First-principles data

[PBEsol] L11 PtCu, Cd replacing Pt (CdPt), with 6.25% cadmium: density of states within about 0.4 eV of the Fermi level = 0.504 states/eV per atom
[r2SCAN] YbIr2 (Fd-3m), neutral Ir vacancy, 24-atom cell: density of states within about 0.4 eV of the Fermi level = 0.801 states/eV per atom
[LDA] intermetallic Mn₂Al₅ (R3̄m, #166), Cr replacing Mn (CrMn), 1-in-8 replacement: density of states within about 0.4 eV of the Fermi level = 0.542 states/eV per atom
[rev-vdW-DF2+U] CaCuO2 (P4/mmm), Te substituting for Cu, 1 in 8: density of states within about 0.4 eV of the Fermi level = 0.133 states/eV per atom
[PBEsol] intermetallic ScHfIrRh (F4̄3m, #216), neutral Ir antisite on the Hf site (IrHf), simulation box of 32 atoms: density of states within about 0.4 eV of the Fermi level = 0.585 states/eV per atom
[HSE06] BaRh₃B₂ (barium rhodium boride) (P6/mmm, #191), Fe replacing Rh (FeRh), 1-in-18 replacement: density of states within about 0.4 eV of the Fermi level = 0.188 states/eV per atom
[r2SCAN+D3(BJ)] Hf4 Se1 Ta4 Te3 (I4mm, #107): density of states within about 0.4 eV of the Fermi level = 0.556 states/eV per atom, energy of mixing from HfTaSe and HfTaTe in the P4/nmm structure = 4.377 meV/atom
[r2SCAN] LaCuAuGe2 (I-4m2), neutral La interstitial, 25-atom cell: density of states within about 0.4 eV of the Fermi level = 0.304 states/eV per atom